With revPBE, we obtain for Cl substituting for C (next to 3 Hf and 3 Zr) in Hf2ZrC3 [P-3m1] (1 in 12) an electronic density of states near the Fermi level (within about 0.4 eV) of 0.186 states/eV per atom.

Calculations on a neutral missing O atom in α-tin monoxide [P4/nmm, No. 129] (32-atom cell) with r²SCAN+rVV10 yield an electronic density of states near the Fermi level (within about 0.4 eV) of 0.068 states/eV per atom.

Calculations on neutral antisite Bi on the Cu sublattice in CuBi [P63/mmc, No. 194] (32-atom cell) with DFT-r2SCAN yield an electronic density of states near the Fermi level (within about 0.4 eV) of 0.424 states/eV per atom.

With DFT-PBEsol, we obtain for neutral antisite Si on the Ni sublattice (site 3 of 3) in Ni3CoSi4 [Pm, No. 6] (32-atom cell) an electronic density of states near the Fermi level (within about 0.4 eV) of 0.319 states/eV per atom.

Calculations on In4CuAg [I422, No. 97] with DFT-r2SCAN yield an electronic density of states near the Fermi level (within about 0.4 eV) of 0.354 states/eV per atom.

Calculations on Si2GeC [P-4m2, No. 115] with DFT (LDA) yield an electronic density of states near the Fermi level (within about 0.4 eV) of 0.189 states/eV per atom.

Calculations on a neutral missing N atom in ordered Zr0.5Ti0.5N [R-3m, No. 166] (28-atom cell) with LAK yield an electronic density of states near the Fermi level (within about 0.4 eV) of 0.399 states/eV per atom.

With DFT-PBEsol, we obtain for substitutional Bi on the Ge site (next to 4 Ge) in ordered Sn0.5Ge0.5 [P3m1, No. 156] (1 in 12) an electronic density of states near the Fermi level (within about 0.4 eV) of 0.197 states/eV per atom.

With DFT-PBEsol, we obtain for Ta substituting for Ir in IrO2 [P42/mnm] (1 in 8) an electronic density of states near the Fermi level (within about 0.4 eV) of 0.399 states/eV per atom.

With rSCAN, we obtain for Heusler SnFe2Ti [Fm-3m, No. 225] an electronic density of states near the Fermi level (within about 0.4 eV) of 0.284 states/eV per atom.

Calculations on CoMnLi2P2 [P-4m2, No. 115] with DFT-r2SCAN yield an electronic density of states near the Fermi level (within about 0.4 eV) of 0.474 states/eV per atom.

With DFT-PBEsol, we obtain for substitutional Ti on the Al site (6-fold site) in ordered In0.25Ga0.25Al0.5Sb [P222, No. 16] (1 in 8) an electronic density of states near the Fermi level (within about 0.4 eV) of 0.451 states/eV per atom.

Calculations on NbZrN2 [P-6m2, No. 187] with DFT (LDA) yield an electronic density of states near the Fermi level (within about 0.4 eV) of 0.387 states/eV per atom.

With r²SCAN+rVV10, we obtain for substitutional Hf on the Sr site in Ag2Sr [Imma, No. 74] (1 in 8) an electronic density of states near the Fermi level (within about 0.4 eV) of 0.505 states/eV per atom.

Calculations on a neutral Si-on-V antisite in A15 V3Si [Pm-3n] (32-atom cell) with DFT-PBE (remark: doubtful: the average over energy may be far from the value at the Fermi level itself, and can even change the other way) yield an electronic density of states near the Fermi level (within about 0.4 eV) of 1.001 states/eV per atom.

With DFT-r2SCAN, we obtain for ZrBeB [P-6m2, No. 187] an electronic density of states near the Fermi level (within about 0.4 eV) of 0.385 states/eV per atom.

With DFT-r2SCAN, we obtain for VTi2Zr3C6 [C2/m, No. 12] an electronic density of states near the Fermi level (within about 0.4 eV) of 0.240 states/eV per atom.

With DFT-PBEsol, we obtain for Ga2Y [P6/mmm, No. 191] an electronic density of states near the Fermi level (within about 0.4 eV) of 0.462 states/eV per atom.

With SCAN, we obtain for a neutral missing Zr atom in cubic Laves phase W2Zr (24-atom cell) an electronic density of states near the Fermi level (within about 0.4 eV) of 0.735 states/eV per atom.

Calculations on MoTaN [P4/nmm, No. 129] with DFT-r2SCAN yield an electronic density of states near the Fermi level (within about 0.4 eV) of 0.266 states/eV per atom.

Calculations on CSi5 [C2/m] with vdW-DF-cx yield an electronic density of states near the Fermi level (within about 0.4 eV) of 0.077 states/eV per atom.

Calculations on substitutional Y on the La site (8-fold site) in La5Sb3 [P63/mcm, No. 193] (1 in 20) with DFT-PBE yield an electronic density of states near the Fermi level (within about 0.4 eV) of 1.040 states/eV per atom.

Calculations on substitutional Sb on the Ge site (site 1 of 3) in SnSi5C3Ge3 [P1, No. 1] (1 in 6) with DFT-r2SCAN yield an electronic density of states near the Fermi level (within about 0.4 eV) of 0.128 states/eV per atom.

Calculations on substitutional In on the Sn site in SnMgSb2 [R3m, No. 160] (1 in 7) with DFT-PBEsol (remark: doubtful) yield an electronic density of states near the Fermi level (within about 0.4 eV) of 0.244 states/eV per atom.